When chalcopyrite BeGeAs2 is calculated with HSE, the calculated E_g^dir is 1.713 eV.
We ran r²SCAN on In3Ga2As2Sb3 [R3m] and found that its average volume per atom is 30.0 Å³ per atom.
We ran r²SCAN on AgCdAsS4 [I-4] (on the lattice of AgZnAsS4) and found that its static dielectric constant ε_0 is 9.9.
When NbRu3Si4 [R3] is calculated with r²SCAN (remark: without LO-TO splitting), the maximum zone-center phonon frequency (no LO-TO splitting) is 435 cm-1.
When GaAl3As3Sb [Cm] (-1.5% biaxial (100) strain at constant perpendicular cell length) is calculated with GGA-PBEsol (remark: without LO-TO splitting), the maximum zone-center phonon frequency (no LO-TO splitting) is 366 cm-1.
When Rh2CdIn [P4/mmm] is calculated with r2SCAN+SOC, the formation energy is -0.38 eV/atom.
We ran LDA on HfTi2AlB [P4/mmm] and found that its density of states N(E) averaged over approximately E_F ± 0.2 eV is 0.579 states/eV per atom.
We ran LDA on Rh2Ni3 [Immm] and found that its density of states N(E) averaged over approximately E_F ± 0.2 eV is 2.119 states/eV per atom and its largest single-site spin moment (m_max) is 0.000 Bohr magnetons.
We ran GGA-PBEsol on GaPOSe3 [P1] (remark: doubtful) and found that its hole effective mass (harmonic mean over directions) is 1.075 m_0.
We ran TM on MgTiRhGa [F-43m] and found that its calculated band-gap energy is 0.81 eV.
When CsPbSb [P63mc] is calculated with r²SCAN, the formation energy is -0.46 eV/atom.
When MgPbP2 [I-42d] is calculated with LDA, the Debye temperature from elastic constants is 248.8 K.
When LaAsO4 [I41/amd] is calculated with HSE06+BSE (remark: doubtful), the binding energy E_b of the lowest-energy direct exciton is 0.912 eV and the real part of the complex refractive index at 589 nm with excitonic effects is 1.827.
When Li2GeTe3 [Imm2] is calculated with PET-OMat-S (machine-learned potential), the average volume per atom is 31.1 Å³ per atom.
When Al4AsS3 [I4/mmm] (uniaxial strain ε = +3.6% along [001]) is calculated with r²SCAN, the cell length a is 5.132 Å, the cell length c is 10.71 Å, the density is 3.285 g/cm^3, the avg. NN distance r_NN is 2.566 Å, the smallest first-neighbour distance of sulfur is 2.566 Å and the d_max from S to its first coordination shell is 2.711 Å.
When BaNiF6 [R-3] is calculated with r²SCAN, the elastic stiffness constant C33 is 86.49 GPa, the elastic stiffness constant C44 is 13.19 GPa, the VRH Poisson's ratio is 0.302, the polycrystalline longitudinal sound velocity is 3.939 km s⁻¹, the polycrystalline shear wave velocity is 2.096 km s⁻¹ and the Debye temperature from elastic constants is 291.5 K.
When Ca2Ag [I4/mcm] is calculated with vdW-DF3-opt1, the softest optical mode frequency at q = 0 (negative if unstable) is 14.60 cm-1.
When In2GeSTe2 [Fmm2] is calculated with GGA-PBEsol, the cell length a is 5.924 Å, the lattice constant b is 5.930 Å, the cell length c is 17.57 Å, the density is 6.342 g/cm^3, the avg. NN distance r_NN is 2.786 Å and the ⟨d_NN⟩ for Ge is 2.572 Å.
We ran N12 on Mg2HfTiN4 [P2/m] and found that its Debye temperature from elastic constants is 720.9 K.
We ran SevenNet-l3i5 (machine-learned potential) on Rb5NaH6 [P-62m] and found that its average volume per atom is 25.1 Å³ per atom.
When In3GaPSb3 [Pm] (+3% shear, axes [001] and [010]) is calculated with r²SCAN, the E_strained − E_unstrained is 2.380 meV per atom and the tangential stress is 0.829 GPa.
We ran OFR2 on LaRh2GaGe [I4mm] and found that its average volume per atom is 18.4 Å³ per atom.
When Ca2AgAu4Sb3 [P-4m2] is calculated with PET-MAD-S 1.6 (machine-learned potential), the elastic stiffness constant C44 is 9.19 GPa, the VRH Poisson's ratio is 0.403, the polycrystalline longitudinal sound velocity is 3.063 km s⁻¹, the polycrystalline shear wave velocity is 1.237 km s⁻¹ and the Debye temperature from elastic constants is 145.0 K.
We ran HSE on TlLiCd3O4 [Cm] (lattice fixed to that of CsLiCd3O4) and found that its calculated E_g^dir is 2.320 eV.